Formula, System, Method, Remark, "Segregation energy from its most stable form, off the lattice sites beside an empty Ni site, in bulk NiSi2 (negative if bound) (most stable site) [eV]"
Ti on the Ni site at the Σ11 (113)[1-10] symmetric tilt grain boundary in fluorite NiSi2, solute coverage of one atom per 0.72 nm², PBEsol, not checked against measurements, -0.84